Computed values

| Compound | Case | Functional | Remark | (+/0) defect level below the bottom of the conduction band [eV] | (+/-) defect level above the top of the valence band [eV] | (+/0) defect level above the top of the valence band [eV] |
|---|---|---|---|---|---|---|
| nitrogen substituting for oxygen in amorphous InGaZnO4 generated with a cooling rate of 270 K/ps | where the host O had bonds of 1.88, 2.08, 2.28 and 2.36 Å to Ga, In, Zn and In, respectively | HSE06 (relaxed in HSE06) | a learned potential made the glass; not checked against measurements, and a related check on crystals missed; one site in one model; includes a lasting rearrangement of the glass | 1.23 | 1.45 | 1.42 |